compound, space group, case, method, remark, result
Fe3SnGe, -, "(10-11) film, about 8 Å thick (on the ordered crystal's own axes), with Co for the outermost Fe", r2SCAN, -, density of electronic states g(E) within roughly 0.2 eV on either side of the Fermi level 0.583 states/eV per atom; spin polarisation of the electronic states near the Fermi level -24.44 %; maximum local spin moment 2.562 μB
VPt3Se8, "P2/m, no. 10", "Pt(Se)^0 defect (site 1 of 4), 24-atom cell, from the pure elements", PET-OMat-S (machine-learned potential), doubtful: it includes the strain energy of another functional's geometry, formation enthalpy 1.4 eV
Zn8S5Se3, "R3m, no. 160", "v(Zn)^0 defect (site 8 of 8), 48-atom cell, from the pure elements", PET-MAD-S 1.6 (machine-learned potential), -, formation enthalpy 4.1 eV
stannite CZGS, "I-42m, no. 121", "In(Ge) defect, 1 in 5", r2SCAN, -, lattice parameter a 5.301 Å; cell parameter along the c axis 10.69 Å; mean dopant-site bond length (CN = 4) 2.456 Å; change in cell volume per atom 1.419 %
Ba3ScTi2O9, "P-3m1, no. 164", -, HSE06, -, density of electronic states g(E) within roughly 0.4 eV on either side of the Fermi level 0.272 states/eV per atom; maximum local spin moment 0.179 μB
Sc2LiAgSe4, Ima2, -, PBEsol, -, conduction-band effective mass 0.63 m₀
MgFe2, P63/mmc, "(10-10) surface, 4.1 Å film", r²SCAN+rVV10, -, E_vac − EF 3.9 eV
LiAl3In2S4Se4, P-4, -, HSE06, -, calculated Eg 2.8 eV